Simulation summary

antiparallel CdI2-type PbCl2 bilayer along the AbC AcB → AbC BaC sliding path, stacking notation starts at the bottom, capitals mark anions / optB86b-vdW (remark: the same calculation in r2SCAN+rVV10 missed its lab check) / width of a shear domain wall (Frenkel-Kontorova model) 1.88 nm
bilayer of WSSe (S-W-Se from the bottom) on WSSe (Se-W-S from the bottom) sliding from AbA BcB to AbA CaC stacking, vertical pressure Pz = 2 GPa, site labels in bottom-up order, uppercase anions / DFT (LDA) (remark: the same calculation in r2SCAN+rVV10 missed its lab check) / width of a shear domain wall (Frenkel-Kontorova model) 2.88 nm